Calculated properties

Task: estimate the DFT-r2SCAN result for the (01-1) surface of V5C2 in P-1.
Answer: specific surface energy 3.11 J m⁻²